First-principles data

- a single Fe adatom on bare CoSi2(111), ending in a Si-Co-Si trilayer, unreacted with the surface: r2SCAN+rVV10 (remark: this method missed its lab check) binding energy against the free atom (positive if bound) 5.55 eV
- hydroxylated monoclinic HfO2(-111) surface (2.3 terminal OH/nm², 2.3 bridging OH/nm²), C atom (in C4H12N2Sb; bonded to 3 H and N; 1.2 Å above the adsorbate-free surface's top heavy atom) of the adsorbed product of the step O-H* + Sb(NMe2)3 → O-Sb(NMe2)2* + HNMe2, adsorbate coverage of 0.76 per nm²: r2SCAN ΔSCF on r2SCAN+rVV10 geometries (remark: its lab check passed, but had no case like this; the product may have lower forms; less sure, as electrons probably drifted into a level that the hole pulls down) core-level C 1s binding energy (from the vacuum level of the adsorbate-free surface, calibrated to one measured line) 290.42 eV
- the aqueous cleavage of the Si-O bond of Si(OSiH3)2(OH)-OH (a cluster model of SiO2) by water, 3 further explicit waters, in pure water, associative path: ωB97M-V/SMD//B3LYP-D4 (remark: this method missed its lab check) electronic energy of the reactant complex relative to the separated reactants -41.1 kJ/mol, electronic energy of the first transition state relative to the separated reactants (Si-O forms) -7.4 kJ/mol, electronic energy of the first intermediate relative to the separated reactants (adduct) -9.3 kJ/mol, electronic energy of the second transition state relative to the separated reactants (2 H transfers) 22.0 kJ/mol, electronic energy of the second intermediate relative to the separated reactants (adduct) 18.9 kJ/mol, electronic energy of the third transition state relative to the separated reactants (H transfer) 19.9 kJ/mol
- sapphire (alumina), scandium-for-aluminum substitution, charge -1, spin 1/2, about C1 symmetry, nucleus: O with 3 Al at 1.81 to 1.95 Å and 1 Sc at 2.19 Å, 2.19 Å from the atom with the most spin, the highest in isotropic coupling's size of 3 such: r2SCAN on HSE06 geometries quadrupole coupling eQVzz/h of ¹⁷O 2.77 MHz, net spin on the atom (in its Voronoi cell) 0.017 electrons
- amorphous In-Ga-Zn oxide (In:Ga:Zn = 10:1:1), In atom (bonded to 5 O; 3.78 Å from the defect) at an O vacancy with one H 2.1 Å away (charge -1; as H on metal; the missing O was bonded to 3 In and 1 Zn; the metals nearest to the vacant site are In at 1.6 Å, In at 1.8 Å, Zn at 2.4 Å, In at 2.8 Å and In at 3.5 Å): r2SCAN (remark: such values missed their lab check, which had only other elements; a learned potential made the glass; it may ionize in a larger cell; metals trap two of the electrons, and in HSE06 such forms are almost never as stable as charge +1) quadrupole coupling C_Q of ¹¹⁵In 227 MHz, field-gradient asymmetry η 0.81
- titanium carbide (TiC) (space group No. 225), nitrogen interstitial defect, preferred site, N chemical potential from N2(g): r2SCAN+rVV10 on rescaled r2SCAN geometries (remark: not checked against measurements; the lowest interstitial has a host atom off its site, which may take a high barrier to reach; in the undisturbed crystal it would dissolve less, bind to vacancies much more strongly and perhaps move faster) solution energy (without zero-point energy) 1.02 eV, solution energy (with zero-point energy from r2SCAN) 1.04 eV
- reaction MoI* + H* → Mo* + HI* on Mo/Si-terminated tetragonal MoSi2(110): optB88-vdW//rev-vdW-DF2 (remark: this method puts whole depositions too far uphill) reaction energy (each species adsorbed separately) 1.78 eV
- 4H-silicon carbide, chlorine-phosphorus pair (Cl_{C}–P_{Si}), 4H polytype, charge state 0, point group Cs: HSE06 at r2SCAN's lattice mean distance from P to 3 C neighbours (for the defect's P) 1.809 Å
- V_O defect in the interface region of Al2SiO5 on GaN(0001), depth 0.8 Å in the amorphous Al2SiO5 from interface 1 (Ga-polar (0001) GaN/a-Al2SiO5), site with 2 Al and 1 Ga neighbours: r2SCAN (remark: one site in one model; the same calculation in HSE06 missed its lab check) transition level above valence band of GaN (+1/0) 2.19 eV
- aluminum nitride (AlN), titanium-zinc pair (Ti_{Al}–Zn_{Al}), charge +1, spin 1/2, about Cs symmetry, nucleus: Al with 4 N at 1.87 to 1.90 Å, 1.9 Å from the atom with the most spin, mean of 2 alike: r2SCAN on HSE06 geometries (remark: the isotropic part lacks core polarization) isotropic ²⁷Al hyperfine coupling a -21.1 MHz, axial ²⁷Al hyperfine coupling b (A∥ = a + 2b) 0.62 MHz
- amorphous In-Ga-Zn-O (In:Ga:Zn = 1:1:2), O atom (neighbours Ga at 1.83 Å (which has 4 O), Ga at 1.85 Å (4 O), Zn at 2.14 Å (4 O); 3.19 Å from the defect) at an O vacancy (charge 0; the missing O was bonded to 1 In and 2 Zn; nearest metals Zn at 1.9 Å, Zn at 2.0 Å, Ga at 2.7 Å, In at 2.7 Å and Zn at 3.5 Å): HSE06 on r2SCAN geometries (remark: such values missed their lab check; a learned potential made the glass) quadrupole coupling C_Q of ¹⁷O 5.62 MHz, field-gradient asymmetry η 0.48
- orthorhombic antipolar Hf0.5Zr0.5O2 (space group No. 61, Pbca) containing holmium on 6.25% of its cation sites and charge-balancing oxygen vacancies on 1.56% of its O sites, 0 GPa, Hf15Zr15Ho2O63 quasirandom supercell, single configuration: HSE06 on r2SCAN+rVV10 geometries (remark: not checked against measurements) energy relative to the polar Pca21 phase -6.6 meV per formula unit
- reaction CuI* + Al* → AlI* + Cu* on Cu(111): harmonic transition-state theory on r2SCAN+rVV10//rev-vdW-DF2 (remark: the same calculation in rev-vdW-DF2 missed its lab check on barriers; the saddle is only one stage's, and another may be higher; DFT didn't follow the whole path) log10 of the backward rate constant in s⁻¹ (300 °C, per site at unit coverages) 11.9
- HfSiO4 (space group I41/amd), Al on Si's site next to Ti on Hf's site, in its lowest form at each charge: HSE06 (remark: not checked against measurements) change in formation energy at a hydrostatic volume change of -1.5% (charge -1, Fermi level at the valence band top) -43 meV, change in formation energy at a hydrostatic volume change of +1.5% (charge -1, Fermi level at the valence band top) 32 meV, change in formation energy at -2% biaxial strain in the (001) plane (charge -1, Fermi level at the valence band top) -290 meV, change in formation energy at +2% biaxial strain in the (001) plane (charge -1, Fermi level at the valence band top) 190 meV, change in formation energy at -1% strain under uniaxial stress along [100] in the most favourable orientation (charge -1, Fermi level at the valence band top) -68 meV, change in formation energy at +1% strain under uniaxial stress along [100] in the most favourable orientation (charge -1, Fermi level at the valence band top) 50 meV
- Ti(NMe2)4 adsorbed on chlorinated rutile TiO2(110), with 2.6 terminal Cl and 2.6 bridging Cl per nm², non-dissociative adsorption, θ = 0.87 nm⁻²: r2SCAN+rVV10 (remark: the gap nearly closes, so it's sensitive to the cell and method) deformation energy of the surface 0.17 eV, deformation energy of the adsorbate 0.10 eV, interaction energy of the deformed adsorbate and surface -1.45 eV, nonlocal dispersion term of the adsorption energy -0.72 eV
- Mo/o-Hf0.5Zr0.5O2/Mo stack in short circuit ((001)-oriented Pca2_1 film, (110)-oriented metal), thickness 8 cation planes, ordered alloy, bcc Mo electrodes strained onto the film, abrupt single-domain, P with respect to cubic fluorite, top interface with its first electrode layer replaced by Al, P directed away from the top: PBEsol on r2SCAN+rVV10 geometries (remark: not checked against measurements; an electrode reconstructed) shift of the top interface's electron barrier from the unmodified interface's -0.30 eV
- the reaction Ni(tmeda)* → Ni* + tmeda* on Ni/Si-terminated NiSi(010) (axes b < a < c), tmeda: tetramethylethylenediamine: harmonic transition-state theory on optB88-vdW//rev-vdW-DF2 (remark: the same calculation in rev-vdW-DF2 missed its lab check on barriers) log10 of the forward rate constant in s⁻¹ (200 °C) 6.6, log10 of the forward rate constant in s⁻¹ (300 °C) 7.8, log10 of the forward rate constant in s⁻¹ (400 °C) 8.7, log10 of the backward rate constant in s⁻¹ (300 °C, per site at unit coverages) 10.9
- near-interfacial O vacancy in the HfO2/GaAs(001) heterostructure (Ga-terminated substrate), 1.1 Å into the amorphous HfO2 from interface 2, the lower cation-terminated (001) face of GaAs against HfO2, at a site bonded to 1 Ga + 2 Hf, Fermi level at the VBM of GaAs, against O2 molecules: HISS (remark: one site in one model; not checked against measurements) formation energy (charge +1) 4.98 eV, formation energy (charge 0) 5.44 eV
- clean β-Si3N4(0001) slab, reacted GaEt3 (split into C2H5Ga (on N) and 2 × C2H5 (on Si)), adsorbate coverage of 0.67 per nm²: r2SCAN on r2SCAN+rVV10 geometries (remark: the surface is metastable, as it has a lower form; other products may be lower) shift of the vacuum level by the adsorbate (relative to the adsorbate-free surface) -0.74 eV
- Ni2Al3 (space group No. 164), iron-for-nickel substitution, Δμi ≤ 0 and vacancy E_f ≥ 0 as the only bounds on the rich limits, no limits from other compounds: optB86b-vdW on r2SCAN geometries (remark: not checked against measurements) solution energy (Ni-rich, Fe from bulk Fe) 1.08 eV, solution energy (Al-rich, Fe from bulk Fe) -0.46 eV
- aluminum antimonide (AlSb), silver interstitial defect: HSE06 (remark: a lower state may be missing; this method missed its lab check) highest stable charge 1 e
- reaction Ru(C6H6)(chd)* → Ru(cyclo[CCHCHCHCHCH])(chd)* + H* on Ru(10-15), chd: 1,3-cyclohexadiene: rev-vdW-DF2 (remark: this method missed its lab check; an adsorbate's ring lies on the surface, and has nearly left its metal) activation barrier from the adsorbed reactant 0.24 eV
- bare CoO(100), ligand transfer O* + SO2Cl2 → O-SO2Cl* + Cl*, which hands Cl to a top Co atom (originally bonded to 5 O), 1.42 nm² cell: r2SCAN+rVV10 (remark: includes a rearrangement of the surface) zero-point correction to the reaction energy (from the separated reactants to the product) 0.06 eV
- rock salt Zn0.67Mg0.33O with S on 8.33% of the anion sites, 0 GPa, Zn32Mg16O44S4 quasirandom supercell, single configuration: HSE06 on r2SCAN+rVV10 geometries (remark: the same calculation in r2SCAN+rVV10 missed its lab check) energy relative to the wurtzite phase 203.5 meV per formula unit
- a free-standing (101) film of 6 cation layers cut from polar orthorhombic (Pca21) ZrO2, polar axis c, with 3 H2O taken up on each face and 1 × (H⁺ taken off on the positive face and H⁺ added on the negative face) per 37 Å² cell: HSE06 on r2SCAN+rVV10 geometries (remark: not checked against measurements; sensitive to the arrangement of H; the k-mesh can miss a band edge) ionisation energy (polarization's positive face) 6.26 eV, electron affinity (polarization's positive face) 0.95 eV, electron affinity (polarization's negative face) 1.22 eV
- InN:O (P6_3mc, N_O = 8.9×10²⁰ cm⁻³, substitutional on 2.78% of the N sublattice), periodically doped with neutral impurities, r2SCAN cell parameters from before doping, excluding SOC: TASK on r2SCAN geometries (remark: the same calculation in HSE06 missed its lab check) calculated change in the band gap on doping (between the host-like band edges) -0.083 eV
- HF-mediated cleavage, with HCl, of the Si–N bond in the SiO_xN_y cluster Si(OSiH3)(NH2)2–NHSiH3 in aqueous solution, associative mechanism, not the lowest pathway located, 3 additional explicit waters, preformed etchant complex at 1 mol/L: PBE0-D3(BJ)/SMD//B3LYP-D4 (remark: this method missed its lab check; ωB97M-V's Si-N barriers are far below those from measured etch rates) Gibbs energy barrier at 25 °C (largest rise from the reactants or any minimum reached first) 33.9 kJ/mol
- ordered Hf0.5Zr0.5O2 (space group No. 7), fluorine-tungsten pair (F_{O}–W_{Hf}), polar orthorhombic phase, Hf and Zr in alternate (001) planes, charge -1, spin 1, on the O site with 2 Hf and 1 Zr at a mean 2.11 Å, about C1 symmetry, nucleus: O with 2 Zr at 1.99 to 2.10 Å and 1 W at 2.06 Å, 2.06 Å from the atom with the most spin: HSE06 isotropic ¹⁷O hyperfine coupling a -1.27 MHz, axial ¹⁷O hyperfine coupling b (A∥ = a + 2b) -3.17 MHz, net spin on the atom (in its Voronoi cell) 0.092 electrons, net p spin on the atom (in its PAW sphere) 0.030 electrons
- gallium zinc oxide (amorphous, 5 Ga per 1 Zn), Ga atom (bonded to 4 O; 3.89 Å from the defect) at an O vacancy holding one H (charge +1; as H on metal; the missing O was bonded to 3 Ga; nearest metals Ga at 1.7 Å, Ga at 2.7 Å, Ga at 2.8 Å, Ga at 3.1 Å and Ga at 3.4 Å): LAK on r2SCAN geometries (remark: such values missed their lab check; a learned potential made the glass) quadrupole coupling C_Q of ⁷¹Ga -17.6 MHz
- In2O3 with an amorphous structure, O atom (neighbours In at 2.07 Å (which has 5 O), In at 2.08 Å (5 O), In at 2.22 Å (6 O)), defect-free, melt-quenched sample 7, broadened by 1 eV, energy scale aligned to the experimental peak of ZnO: r2SCAN with a full core hole (remark: such values missed their lab check; a learned potential made the glass) onset of the O K-edge absorption (where the cross-section reaches 0.25 Mb) 531.00 eV, centroid of the O K-edge absorption (over 528 to 548 eV) 538.04 eV, peak energy of the O K-edge absorption (1st of 2 peaks) 532.9 eV, peak energy of the O K-edge absorption (2nd of 2 peaks) 537.2 eV
- wurtzite ZnO, clean (10-10) surface, ordered monolayer of the amine C12H27N (R-NH2 → RNH2*, R = dodecyl): r2SCAN+rVV10 on rev-vdW-DF2 geometries (remark: not checked against measurements; a small difference, which magnifies errors) reaction energy per added molecule (on going from 2.98 to 3.98 per nm², negative if favourable) -1.9 eV, reaction energy per added molecule (on going from 3.98 to 4.47 per nm², negative if favourable) -1.9 eV
- AlN with dual cation substitution by Zn (16.7%) and Hf (16.7%) in the layered-hexagonal (h-BN-type) phase, layers held planar, εxx = εyy = 0% referred to the wurtzite phase's (0001) plane, one SQS realization, Al32Zn8Hf8N48: LDA (remark: not checked against measurements) energy relative to the wurtzite film 289.4 meV per formula unit